When the (110) surface of In3Al7Sb10 [Cm] is calculated with r²SCAN+rVV10, the E_surf is 0.6 J/m2.

We ran DFT (r2SCAN) on the (010) face of Ni₈PdPt₃Ir₄O₃₂ [P2, monoclinic] and found that its E_surf is 1.4 J/m2.

When the (001) face of Ca₃ScAlSiS₈ [P2₁/m, monoclinic] is calculated with DFT (r2SCAN), the E_surf is 0.7 J/m2.

We ran DFT (r2SCAN) on the (01-12) surface of Y6Ni23 [R3m] and found that its E_surf is 1.9 J/m2.

When the (101) face of ZrIr [Pnma, orthorhombic] is calculated with DFT (r2SCAN), the E_surf is 1.9 J/m2.

We ran r²SCAN+rVV10 on the (110) face of lithium nitrate [P4₃32, cubic] and found that its E_surf is 0.2 J/m2.

When the (100) surface of CsVTeO6 [Ima2] is calculated with DFT (r2SCAN), the E_surf is 0.9 J/m2.

When the (110) face of KLiSc₂Te₄ [Cmcm, orthorhombic] is calculated with r²SCAN+rVV10, the E_surf is 0.5 J/m2.